First-principles data

When Sc$_2$GeSe in #141 is calculated with DFT (r2SCAN), the net magnetic moment is 0.00 μB/atom.
When chalcopyrite CuInSe$_2$ is calculated with r2SCAN+rVV10, the net magnetic moment is 0.00 μB/atom.
We ran DFT (r2SCAN) on Sb$_3$AsTe$_3$ in #160 and found that its net magnetic moment is 0.00 μB/atom.
We ran hybrid DFT (HSE06) on AgBC$_4$N$_4$ in #215 and found that its net magnetic moment is 0.00 μB/atom.
We ran DFT (r2SCAN) on CoPSe in #61 and found that its net magnetic moment is 0.00 μB/atom.
We ran r2SCANh on ordered MgTe$_{0.8}$S$_{0.2}$ in #71 and found that its net magnetic moment is 0.00 μB/atom.
When Li$_2$Ca$_4$Si$_4$O$_{13}$ in #2 is calculated with DFT (r2SCAN), the net magnetic moment is 0.00 μB/atom.
We ran DFT (r2SCAN) on La2Zn2Cl in R-3m (remark: the magnetic order is undecided) and found that its net magnetic moment is 0.12 μB/atom.